Simulation summary

Formula	Space group	System	experimental value	Functional	Remark	Result
monoclinic ordered W$_{0.25}$Mo$_{0.75}$	P2/m	uniaxial ε_[001] = +2.4%, ε$_⊥$ = 0	-	EAM (force field)	-	energy relative to the unstrained cell 12.71 meV/atom; uniaxial stress, positive in tension 10.50 GPa
monoclinic Fe$_2$CoPd$_2$Ni$_3$	C2/m	-	-	DFT-PBEsol	-	net moment 1.3 μB per atom
monoclinic Ga$_4$N$_2$PAs	Pm	-	-	DFT-PBEsol	-	density 5.335 g/cm³; mean distance to the nearest neighbour 2.074 Å; lattice constant a 5.930 Å; lattice constant b 3.522 Å; lattice constant c 6.151 Å; β of the conventional cell 90.03 °
orthorhombic SiO$_2$	Pccn	under biaxial strain of +1.6% in the (100) plane, other dimensions fixed	-	non-SCC DFTB (tight binding)	-	energy relative to the unstrained cell 6.160 meV/atom; mean in-plane stress, positive in tension 4.625 GPa
tetragonal Ni$_2$Zn$_2$PAs	P4mm	-	-	DFT-PBEsol	-	lowest optical phonon at the zone centre (negative if imaginary) 93.71 cm⁻¹
orthorhombic MnPdPtNi	Pmmm	-	-	DFT-PBE	-	density 12.40 g/cm³; mean distance to the nearest neighbour 2.675 Å; lattice constant a 3.707 Å; lattice constant b 3.858 Å; lattice constant c 3.885 Å; mean distance from the Pd site to its 12 nearest neighbours 2.699 Å
tetragonal Pb$_3$ZrTi$_2$O$_9$	P4mm	under biaxial strain of +2.4% in the (100) plane, other dimensions fixed	-	DFT-PBE	-	mean electron mass 1.07 electron masses
Heusler YAu2In	Fm-3m	-	a = 6.893 Å (Heusler type, 298 K, cubic cell doubled relative to CsCl cell)	DFT-PBE	-	lattice constant a 7.003 Å; density 11.56 g/cm³; mean distance to the nearest neighbour 3.032 Å
HfW2N3	P-3m1	-	-	vdW-DF-cx	doubtful: it includes the strain energy of another functional's geometry	energy of formation -0.8 eV per atom
CaLaAl8	Cmmm	-	-	DFT (r2SCAN)	-	density of states within about 0.2 eV of the Fermi level 0.422 states/eV per atom
Li4SrSe2Br2	P4/mmm	-0.75% uniaxial strain along [110]	-	DFT-PBE	-	mean electron mass 0.68 electron masses
rhombohedral ordered Ta$_{0.75}$Nb$_{0.25}$C	R$\bar{3}$m	ε$_{biax}$ = +1.5% in the (0001) plane	-	DFT (LDA)	-	volume 11 Å³ per atom
orthorhombic ordered W$_{0.5}$Mo$_{0.5}$O$_3$	Amm2	[010]–[001] shear strain: +2.25%	-	DFT-PBE	-	mean distance to the nearest neighbour 1.785 Å; shortest distance from O to its first shell of neighbours 1.721 Å; longest distance from O to its first shell of neighbours 1.901 Å
orthorhombic In$_2$Ga$_2$AlSb$_5$	Imm2	-	-	SevenNet-l3i5 (machine-learned potential)	-	bulk modulus 34 GPa
B2 CoAl	Pm-3m	-	-	MACE-MPA-0 (machine-learned potential)	-	volume 12 Å³ per atom
rhombohedral NbGe$_2$Sb	R3m	-	-	DFT-PBEsol	-	volume 20 Å³ per atom